Calculations on Al3Zr (zirconium trialuminide) [No. 139] (Zr-rich by 0.2 at.%, D0_23 phase) with PBEsol + transition-state theory with r2SCAN vibrations (remark: the same calculation in r2SCAN missed its lab check on diffusion in compounds; a lower path may exist) yield an in-plane (basal) diffusion activation energy Q at 300 °C for net transport of entire formula units (not tracer diffusion) of 2.33 eV, a log10 D of whole formula units (D in cm²/s, net transport, not tracer) at 100 °C, perpendicular to the c axis of -35.6, a log10 D of whole formula units (D in cm²/s, net transport, not tracer) at 300 °C, perpendicular to the c axis of -24.6 and a log10 D of whole formula units (D in cm²/s, net transport, not tracer) at 400 °C, perpendicular to the c axis of -21.6.

With RPBE + transition-state theory with r2SCAN vibrations, we obtain for Pt2Si (diplatinum silicide) [No. 139] (ideal stoichiometry) (remark: the same calculation in r2SCAN missed its lab check on diffusion in compounds; a lower path may exist) an in-plane (basal) diffusion activation energy Q at 300 °C for net transport of entire formula units (not tracer diffusion) of 3.01 eV, a log10 D of whole formula units (D in cm²/s, net transport, not tracer) at 100 °C, perpendicular to the c axis of -42.2, a log10 D of whole formula units (D in cm²/s, net transport, not tracer) at 300 °C, perpendicular to the c axis of -28.0 and a log10 D of whole formula units (D in cm²/s, net transport, not tracer) at 400 °C, perpendicular to the c axis of -24.1.

With PBEsol + transition-state theory with r2SCAN vibrations, we obtain for Cu2Al3 [No. 164] (off-stoichiometric, +0.2 at.% Al) (remark: the same calculation in r2SCAN missed its lab check on diffusion in compounds; a lower path may exist) an activation energy for net-transport (non-tracer) diffusion of whole formula units along the c axis at 300 °C of 1.38 eV, a common logarithm of the c-axis net-transport diffusivity (not the tracer value) of whole formula units in cm²/s at 100 °C of -19.8, a common logarithm of the c-axis net-transport diffusivity (not the tracer value) of whole formula units in cm²/s at 300 °C of -13.4 and a common logarithm of the c-axis net-transport diffusivity (not the tracer value) of whole formula units in cm²/s at 400 °C of -11.6.

Calculations on LuSi (lutetium monosilicide) [No. 63] (ideal stoichiometry) with PBEsol + transition-state theory with r2SCAN vibrations (remark: the same calculation in r2SCAN missed its lab check on diffusion in compounds; a lower path may exist) yield an Ea(Df.u., ∥ a, 300 °C) for net transport of whole formula units, non-tracer of 4.55 eV, a base-10 logarithm of the formula-unit diffusion coefficient for net, non-tracer transport parallel to a, in cm²/s, at 100 °C of -61.8, a base-10 logarithm of the formula-unit diffusion coefficient for net, non-tracer transport parallel to a, in cm²/s, at 300 °C of -40.3 and a base-10 logarithm of the formula-unit diffusion coefficient for net, non-tracer transport parallel to a, in cm²/s, at 400 °C of -34.4.

Calculations on HfSi2 [Cmcm] (stoichiometric crystal) with PBEsol + transition-state theory with r2SCAN vibrations (remark: the same calculation in r2SCAN missed its lab check on diffusion in compounds; a lower path may exist) yield an activation energy for net-transport (non-tracer) diffusion of whole formula units along the b axis at 300 °C of 5.99 eV, a log10 of the mass-transport (not tracer) diffusion coefficient of whole formula units in cm²/s at 100 °C along the b axis of -79.9, a log10 of the mass-transport (not tracer) diffusion coefficient of whole formula units in cm²/s at 300 °C along the b axis of -51.7 and a log10 of the mass-transport (not tracer) diffusion coefficient of whole formula units in cm²/s at 400 °C along the b axis of -43.9.

With r2SCAN + transition-state theory with r2SCAN vibrations, we obtain for Hf2Si (dihafnium silicide) [No. 140] (off-stoichiometric, +0.2 at.% Si) (remark: this method missed its lab check on diffusion in compounds; a lower path may exist) an activation energy for net-transport (non-tracer) diffusion of whole formula units along the c axis at 300 °C of 4.32 eV, a common logarithm of the c-axis net-transport diffusivity (not the tracer value) of whole formula units in cm²/s at 100 °C of -62.3, a common logarithm of the c-axis net-transport diffusivity (not the tracer value) of whole formula units in cm²/s at 300 °C of -42.0, a common logarithm of the c-axis net-transport diffusivity (not the tracer value) of whole formula units in cm²/s at 400 °C of -36.3, a pre-exponential factor of the net-transport (non-tracer) diffusion coefficient of whole formula units along the c axis of 0.0001 cm²/s and a pressure-derived activation volume Va of the formula-unit mass-transport diffusivity (non-tracer), along [001] of 0.99 atomic volumes.

Calculations on CuAl2 (copper dialuminide) [No. 140] (off-stoichiometric, +0.2 at.% Al) with r2SCAN + transition-state theory with r2SCAN vibrations (remark: this method missed its lab check on diffusion in compounds; a lower path may exist) yield an in-plane (basal) diffusion activation energy Q at 300 °C for net transport of entire formula units (not tracer diffusion) of 1.98 eV, a log10 D of whole formula units (D in cm²/s, net transport, not tracer) at 100 °C, perpendicular to the c axis of -27.5, a log10 D of whole formula units (D in cm²/s, net transport, not tracer) at 300 °C, perpendicular to the c axis of -18.1, a log10 D of whole formula units (D in cm²/s, net transport, not tracer) at 400 °C, perpendicular to the c axis of -15.5, an in-plane (basal) D0 of the net-transport diffusivity of complete formula units, not tracer of 0.2 cm²/s and a ΔV* of the net-transport diffusivity of whole formula units (not tracer), in the basal plane of 1.00 atomic volumes.

Calculations on W5Si3 (pentatungsten trisilicide) [No. 140] (off-stoichiometric, +0.2 at.% Si) with PBEsol + transition-state theory with r2SCAN vibrations (remark: the same calculation in r2SCAN missed its lab check on diffusion in compounds; leaves out a mechanism that could be faster; a lower path may exist) yield an activation energy for net-transport (non-tracer) diffusion of whole formula units along the c axis at 300 °C of 2.82 eV, a common logarithm of the c-axis net-transport diffusivity (not the tracer value) of whole formula units in cm²/s at 100 °C of -41.0, a common logarithm of the c-axis net-transport diffusivity (not the tracer value) of whole formula units in cm²/s at 300 °C of -27.7 and a common logarithm of the c-axis net-transport diffusivity (not the tracer value) of whole formula units in cm²/s at 400 °C of -24.1.